DFT results

Crystal & Space group & System & Functional & Ionization potential (IP) [eV] \\
\hline
InGaSTe(100) & Pmn2_1, #31 & film thickness 8.2 Å & GGA-PBE & 5.38 \\
Pb2STe(11-20) & R-3m, #166 & film thickness 8.7 Å & DFT-LDA & 4.84 \\